Simulation summary

Compound  System  Method  Remark  Result
Ge(111), with one H on each top Ge atom  etch step (*Ge)GeH3 + HCl(g) → *GeH + GeH3Cl(g) (HCl breaking the last Ge-Ge back bond), 1.25 nm² cell  HSE06-D3(BJ)//r2SCAN+rVV10 with a CCSD(T) cluster correction  not checked against measurements  reactant adsorption energy (negative if bound) -0.14 eV; reaction energy ΔE_r (free reactants → free products) 0.05 eV; reaction energy from separated reactants to adsorbed products -0.22 eV; desorption energy of the gas-phase product 0.26 eV
(101) face of α-cristobalite (SiO2) bearing 4.9 single silanols (≡Si–OH) per square nanometre  reaction Al-O-H* + TiCl4 → Al-O-TiCl3* + HCl (next cycle's ligand exchange; following O-H* + AlMe3 → O-AlMe2* + CH4 and then O-AlMe2* + H2O → O-AlMe(OH)* + CH4 and then O-AlMe(OH)* + H2O → O-Al(OH)2* + CH4; the grafted Al is bonded to one O and one OH of the surface), 1.63 nm² surface cell  RPBE//r2SCAN+rVV10  not checked against measurements; the starting surface has a lower form  reactant adsorption energy (negative if bound) 0.16 eV; reaction energy after byproduct desorption, relative to the separated reactants -0.24 eV; reaction energy from isolated reactants to adsorbed products (before desorption) -0.09 eV; gaseous product desorption energy -0.15 eV